[RPBE//rev-vdW-DF2] the reaction Rh(CH2CHCH2)3* + O* → Rh(CH2CHCH2)2* + CH2CH(CH2)O* on Rh(100) (remark: a bond is so stretched that an adsorbate may be little more than its pieces; the barrier may be far too high, as the path may not begin at the reactant's lowest pose; the path may not begin at the reactant's pose; DFT didn't follow the whole path): reaction barrier referenced to the separately adsorbed reactants = 1.19 eV
[RPBE//rev-vdW-DF2] reaction H₂O* + I* → HI* + OH* on Mo(110) precovered with 6.2 I per nm², surface cell area 1.12 nm² (remark: the path may rise further; only an estimate, as no saddle converged; the top lies below the separated reactants or products): reaction barrier referenced to the separately adsorbed reactants = 0.73 eV, reverse activation barrier from the separately adsorbed products = -0.40 eV
[rev-vdW-DF2] reaction Ru(Me-amd)2(CO)2* + H* → Ru(Me-amd)(CO)2* + HMe-amd* on Ru(10-15) precovered with 11.8 H per nm², 1.69 nm² cell, HMe-amd: N,N'-dimethylacetamidine, Me-amd: N,N'-dimethylacetamidinate (remark: this method missed its lab check on clean surfaces' barriers; an adsorbed state may be short-lived; the barrier may be far too high, as the path may not begin at the reactant's lowest pose; the barrier may be too low, as DFT didn't follow the whole path; DFT didn't follow the whole path): reaction barrier referenced to the separately adsorbed reactants = 2.22 eV
[rev-vdW-DF2] Hf(NH)Cl* + H* → Hf(NH)* + HCl* step on the (100) surface of HfN with mixed Hf/N termination (remark: this method missed its lab check; freeing the products takes more than this barrier; the path's real top is probably higher; only an estimate, as no saddle converged; a reactant or product has no intact minimum): reaction barrier referenced to the separately adsorbed reactants = 3.00 eV